Calculated properties

| crystal | system | method | remark | transition level above valence band of monoclinic HfO2 (+2/+1) [eV] | transition level above valence band of monoclinic HfO2 (+1/0) [eV] | transition level above valence band of monoclinic HfO2 (0/-1) [eV] |
|---|---|---|---|---|---|---|
| an O vacancy near the interface of monoclinic HfO2(001) on amorphous SiO2 | 0.8 Å into the monoclinic HfO2 from interface 2, at a site bonded to 2 Hf | HISS | one site in one model; the same calculation in HSE06 missed its lab check | 4.23 | 4.86 | 6.12 |